Task: estimate the r2SCAN with a full core hole result for a hydroxyl's O at interstitial H (charge +1) in amorphous In-Ga-Zn-O (In:Ga:Zn = 4:2:3) (remark: such values missed their lab check; a learned potential made the glass; some sites aren't minima in HSE06; some sites include a lasting rearrangement of the glass).
Answer: change in centroid energy of an atom's O K-edge absorption on introducing the defect, average of 16 sites 0.97 eV, shift in the center of gravity of the O K-edge absorption spectrum relative to the same atom in the defect-free structure, lowest value among 16 sites 0.68 eV, shift in the centre of gravity of the O K-edge absorption with respect to the same atom in the absence of the defect, maximum across 16 sites 1.41 eV, 1σ width of the distribution of O K-edge absorption centroid shifts over 16 sites 0.20 eV, O K-edge XAS center-of-mass shift vs. the same atom with no defect (avg. of the 3 sites with 2 O–In and 1 O–Zn bonds) 1.11 eV and O K-edge XAS center-of-mass shift vs. the same atom with no defect (avg. of the 6 sites with 1 O–In and 2 O–Zn bonds) 0.88 eV

Q: What does r2SCAN with half a core hole give for the O atom (of those within 4 Å) whose 1s level changes most at an O vacancy (charge 0) in amorphous In-Ga-Zn-O (In:Ga:Zn = 1:2:1) (remark: such values missed their lab check; a learned potential made the glass; some sites include a lasting rearrangement of the glass)?
A: The change in centroid energy of an atom's O K-edge absorption on introducing the defect, average of 16 sites is -0.06 eV, the shift in the center of gravity of the O K-edge absorption spectrum relative to the same atom in the defect-free structure, lowest value among 16 sites is -0.44 eV, the shift in the centre of gravity of the O K-edge absorption with respect to the same atom in the absence of the defect, maximum across 16 sites is 0.74 eV, the 1σ width of the distribution of O K-edge absorption centroid shifts over 16 sites is 0.27 eV, the O K-edge XAS center-of-mass shift vs. the same atom with no defect (avg. of the 4 sites with 2 O–Ga and 1 O–Zn bonds) is -0.19 eV and the shift of the centroid of the O K-edge absorption (relative to the same atom without the defect, mean over the 4 sites where it's bonded to 1 In, 1 Ga and 1 Zn) is 0.20 eV.

Task: estimate the LAK with a full core hole on r2SCAN geometries result for the O atom (of those within 4 Å) whose 1s level changes most at an O vacancy (charge 0) in amorphous In-Ga-Zn-O (In:Ga:Zn = 1:3:2) (remark: such values missed their lab check; a learned potential made the glass).
Answer: O K-edge XAS center-of-mass shift vs. the same atom with no defect (avg. of the 3 sites with 1 O–In and 2 O–Ga bonds) -0.23 eV and shift of the centroid of the O K-edge absorption (relative to the same atom without the defect, mean over the 3 sites where it's bonded to 1 In, 2 Ga and 1 Zn) -0.05 eV

Q: What does LAK with a full core hole on r2SCAN geometries give for a hydroxyl's O at interstitial H (charge +1) in low-density amorphous InGaZnO₄ (5.53 g/cm³) (remark: such values missed their lab check; a learned potential made the glass; some sites aren't minima in HSE06; some sites include a lasting rearrangement of the glass)?
A: The change in centroid energy of an atom's O K-edge absorption on introducing the defect, average of 16 sites is 0.89 eV, the shift in the center of gravity of the O K-edge absorption spectrum relative to the same atom in the defect-free structure, lowest value among 16 sites is 0.58 eV, the shift in the centre of gravity of the O K-edge absorption with respect to the same atom in the absence of the defect, maximum across 16 sites is 1.33 eV and the 1σ width of the distribution of O K-edge absorption centroid shifts over 16 sites is 0.25 eV.

Task: estimate the r2SCAN with a full core hole result for the O atom (of those within 4 Å) whose 1s level changes most at an O vacancy (charge +2) in In₂O₃ in the amorphous phase (remark: such values missed their lab check; a learned potential made the glass; some sites aren't minima in HSE06; some sites include a lasting rearrangement of the glass).
Answer: change in centroid energy of an atom's O K-edge absorption on introducing the defect, average of 16 sites -0.08 eV, shift in the center of gravity of the O K-edge absorption spectrum relative to the same atom in the defect-free structure, lowest value among 16 sites -0.52 eV, shift in the centre of gravity of the O K-edge absorption with respect to the same atom in the absence of the defect, maximum across 16 sites 0.34 eV, 1σ width of the distribution of O K-edge absorption centroid shifts over 16 sites 0.25 eV, shift of the centroid of the O K-edge absorption (relative to the same atom without the defect, mean over the 9 sites where it's bonded to 3 In) -0.05 eV and shift of the centroid of the O K-edge absorption (relative to the same atom without the defect, mean over the 7 sites where it's bonded to 4 In) -0.13 eV

Q: What does r2SCAN with half a core hole give for the O atom (of those within 4 Å) whose 1s level changes most at an O vacancy (charge +2) in amorphous In-Ga-Zn-O (In:Ga:Zn = 1:1:4) (remark: such values missed their lab check; a learned potential made the glass; some sites include a lasting rearrangement of the glass)?
A: The change in centroid energy of an atom's O K-edge absorption on introducing the defect, average of 16 sites is -0.21 eV, the shift in the center of gravity of the O K-edge absorption spectrum relative to the same atom in the defect-free structure, lowest value among 16 sites is -1.05 eV, the shift in the centre of gravity of the O K-edge absorption with respect to the same atom in the absence of the defect, maximum across 16 sites is 0.21 eV, the 1σ width of the distribution of O K-edge absorption centroid shifts over 16 sites is 0.30 eV, the shift of the centroid of the O K-edge absorption (relative to the same atom without the defect, mean over the 4 sites where it's bonded to 1 In, 1 Ga and 1 Zn) is -0.08 eV and the shift of the centroid of the O K-edge absorption (relative to the same atom without the defect, mean over the 3 sites where it's bonded to 4 Zn) is -0.13 eV.